Computed values

Within DFT (PBEsol), Tm-doped polar orthorhombic ZrO2 (Pca2₁) with Tm on 6.25% of cation sites and charge-compensating vacancies on 1.56% of O sites (relaxed lattice parameters and positions (zero stress), one Zr30Tm2O63 SQS, no configurational averaging) (remark: not checked against measurements) is found to have an a-axis lattice constant of 5.263 Å, a b-axis lattice constant of 5.063 Å and a lattice constant c of 5.096 Å.
Within PBEsol on HSE06 geometries, Pd on Si's site in 4H-SiC (P63mc) (4H polytype, charge 0, spin 1, on the hexagonal site of Si, about Cs symmetry, nucleus: Si with 4 C at 1.85 to 1.90 Å, 3.11 Å from the atom with the most spin, mean of 2 alike) (remark: the ground state is unsure; the isotropic part lacks core polarization) is found to have a Si-29 contact hyperfine constant of 4.99 MHz and an axial component b of the ²⁹Si hyperfine tensor (A∥ = a + 2b) of -0.18 MHz.
Within DFT (r2SCAN), a Ga atom (bonded to 4 O; 3.62 Å from the defect) at an O vacancy holding one H (charge +1; as H on metal; the missing O was bonded to 2 Ga and 2 Zn; nearest metals Zn at 1.7 Å, Ga at 1.9 Å, Ga at 2.3 Å, Zn at 2.4 Å and Ga at 3.4 Å) in amorphous In-Ga-Zn-O (In:Ga:Zn = 1:3:2) (remark: such values missed their lab check; a learned potential made the glass) is found to have a gallium-71 quadrupolar coupling C_Q of 7.8 MHz and a quadrupole asymmetry parameter η of 0.73.
The recoil ejection of N from the surface of β polymorph of Si3N4 with 6.0 NH2 and 6.0 NH per nm² on its (0001) facet (N bonded to 3 Si atoms of the slab and 2.10 Å lower than the highest atom, initial velocity along the outward normal, 1.50 nm² supercell, T = 0 K) was studied in r²SCAN molecular dynamics (remark: not checked against measurements), where its recoil energy threshold for removal of N as NH equals 12.8 eV.
A Ga atom (neighbours O at 1.85, 1.85, 1.86 and 1.92 Å; nearest metal Ga at 3.00 Å; 2.15 Å from the defect) at an O vacancy with one H 2.3 Å away (charge 0; as H on metal; the missing O was bonded to 3 Ga; the metals nearest to the vacant site are Ga at 1.8 Å, Ga at 2.0 Å, Ga at 2.2 Å, Ga at 3.1 Å and Zn at 3.4 Å) in amorphous Ga-Zn oxide (Ga:Zn = 5:1) was studied in LAK on r²SCAN geometries (remark: not checked against measurements; a learned potential made the glass; the isotropic part lacks core polarization; this form is never the stable one in HSE06), where its ⁶⁹Ga isotropic HFC constant equals 17.7 MHz, its smallest-magnitude ⁶⁹Ga A-tensor principal value equals 6.1 MHz, its principal ⁶⁹Ga hyperfine coupling constant of intermediate magnitude equals 10.0 MHz and its largest-magnitude principal value of the ⁶⁹Ga hyperfine tensor equals 37.0 MHz.
Within DFT (r2SCAN), an O vacancy with added H near the interface of orthorhombic Hf0.5Zr0.5O2(100) on amorphous SiO2 (1.9 Å deep in a-SiO2, measured from interface 1) (remark: one site in one model; not checked against measurements) is found to have a binding energy (positive if bound) relative to interstitial H 2.8 Å into the amorphous SiO2 (Fermi level at the CBM of orthorhombic Hf0.5Zr0.5O2) of 0.55 eV.
Within rev-vdW-DF2//r²SCAN+rVV10, the reaction O-Sb(NMe2)2* + H2O → O-Sb(NMe2)(OH)* + HNMe2 (co-reactant's ligand exchange; following O-H* + Sb(NMe2)3 → O-Sb(NMe2)2* + HNMe2; the grafted Sb is bonded to one O of the surface) on α-cristobalite SiO2(101) with 4.9 single silanols per nm² (1.63 nm² cell) (remark: not checked against measurements; other bonds change too) is found to have a net reaction energy including product desorption, from separated reactants to separated products of -0.26 eV, a reaction energy from separated reactants to adsorbed products, before desorption of -0.68 eV and an E_des (product) of 0.42 eV.
Within optB88-vdW//rev-vdW-DF2, CH2 adsorbed on the Ru(0001) surface with 1.9 preadsorbed Cp ligands per nm² (slab area 1.59 × 10⁻¹⁴ cm² per cell) (remark: the same calculation in rev-vdW-DF2 missed its lab check on clean surfaces; the clean surface's cell may differ in width) is found to have a change in adsorption energy relative to the clean surface (positive = weaker binding) of 0.09 eV.
The reaction Al(OH)* + F* + H2O(g) → Al(OH)2* + HF(g) at a top Al atom (originally bonded to 3 F and 3 O) on fluorinated α-Al2O3(0001), with 10.2 F per nm² (in a rebuilt form of the surface, 1.37 nm² cell) was studied in HSE06-D3(BJ)//r²SCAN+rVV10 (remark: not checked against measurements; the surface has many rebuilt forms, and lower ones may exist), where its reaction energy of the ligand's uptake equals 0.04 eV.
Within optB86b-vdW, a bilayer of GaSe-type GaInS2 (S-Ga-In-S from the bottom) on GaSe sliding from AbbA BccB to AbbA CaaC stacking (stacking written from the bottom layer up, anion sites capitalized, lattice mismatch fully accommodated by strain) (remark: not checked against measurements) is found to have a lattice parameter of 3.749 Å, a change in the electrostatic potential step (top vacuum minus bottom vacuum) of 28.8 mV and a reversible 2D polarisation P_⊥ (half the absolute change in perpendicular dipole moment per unit area) of 0.127 pC/m.
an unsupported (110) slab of rutile SnO2 (space group P42/mnm) containing 6 cation layers (2×1 cell, bare, 1 Ti_Sn per 43 Å² cell, dopants in the outermost cation layer) was studied in r²SCAN+rVV10 (remark: not checked against measurements; the k-mesh can miss a band edge), where its ionization potential (IP) at the face nearest the dopants equals 7.18 eV, its IP (far surface) equals 7.77 eV, its depth of the conduction band minimum below the vacuum level of the face near the dopants equals 5.87 eV, its electron affinity (E_vac − E_C), far face equals 6.46 eV and its calculated energy band gap (counting any surface states) equals 1.31 eV.
Within r²SCAN+rVV10, the band of the In-O stretch of O bonded to Ga, In and Sn (mixed with the Sn-O stretch of O bonded to Ga, In and Sn; one mode per cell) at the reacting site before the step O-SnMe3* + H2O → O-SnMe2(OH)* + CH4 (earlier: SnMe4 binds at O-H and loses Me as CH4) on a-InGaZnO4 terminated by OH at an areal density of 6.9 nm⁻² (computational cell 1.2 nm² in area) (remark: not checked against measurements; one small patch, and a learned potential made the glass) is found to have an IR intensity per cell with the field normal to the surface of 3.1 km/mol.